[r2SCAN+D3(BJ)] alpha-KrF2 (space group I4/mmm), at 8 GPa: atomic volume = 14 Å³/atom
[SevenNet-0 (machine-learned potential)] platinum selenide Pt3Se8 (space group R-3, rhombohedral): elastic tensor component C44 = 15.48 GPa, Voigt-Reuss-Hill Poisson ratio ν_VRH = 0.387, longitudinal sound velocity vl (polycrystalline) = 2.642 km/s, transverse elastic wave velocity in the polycrystal = 1.133 km/s, Debye temperature from elastic wave velocities = 137.9 K
[GFN1-xTB (tight binding)] Ag2TeI4 (space group I4/m): elastic tensor component C33 = 29.78 GPa, elastic tensor component C44 = 4.68 GPa, Voigt-Reuss-Hill Poisson ratio ν_VRH = 0.242, longitudinal sound velocity vl (polycrystalline) = 1.818 km/s, transverse elastic wave velocity in the polycrystal = 1.061 km/s, Debye temperature from elastic wave velocities = 106.8 K
[BLYP] Zr-Ti-Pt compound ZrTiPt (space group P4/nmm, tetragonal): atomic volume = 19 Å³/atom
[CHGNet 0.3.0+D3(BJ) (machine-learned potential)] CdCa2SeO6 (space group R-3, rhombohedral): incompressibility = 155 GPa
[r2SCAN] strontium aluminum gallium silicide SrAl2GaSi (space group I4mm, tetragonal): DOS within ~0.2 eV of EF = 0.418 states/eV per atom
[r2SCAN+D3(BJ)-ATM] potassium silver gold selenide KAgAu2Se2 (space group C2/m, monoclinic): formation enthalpy = -0.5 eV/atom
[PBEsol] Sr2SeH2 (space group I4/mmm, tetragonal), +6.75% [110]/[001] shear strain: static dielectric constant = 13
[r2SCAN+D3(BJ)] Zr4P2Se3S (space group Pm), -2.25% uniaxial strain along [100]: first-shell P bond distance (max.) = 2.645 Å, mean strain normal to the load axis = 0.517 %
[r2SCAN] Cd5SSe3Te (space group R3m, rhombohedral), external pressure of 2 GPa: calculated Eg^dir = 0.461 eV
[BEEF-vdW] HfNb2Ni6Ga3 (space group Immm): formation enthalpy = -0.4 eV/atom
[LDA] Cs2Na2HgSb2 (space group R-3m): lowest ω_opt(Γ) (< 0 if imaginary) = 23.68 cm-1
[MACE-MPA-0 (machine-learned potential)] Ba-In-Au-Zn compound BaInAu2Zn2 (space group C2/m, monoclinic): highest phonon frequency at q = 0 for the cell used in the calculation = 144.1 cm-1
[WC] bromellite (BeO), uniaxial strain ∥ [0001]: -0.75%: E_strain = 0.602 meV/atom, uniaxial stress (tension positive) = -3.330 GPa
[r2SCAN+SOC] Sc-Hf-Ir compound ScHfIr2 (space group Cmmm, orthorhombic) (remark: doubtful: it includes the strain energy of another functional's geometry): formation enthalpy = -1.1 eV/atom
[PBEsol] Y-Ni-Sn compound YNi4Sn (space group Cmmm, orthorhombic) (remark: without LO-TO splitting): highest phonon wavenumber at q = 0 (without LO–TO splitting) = 318 cm-1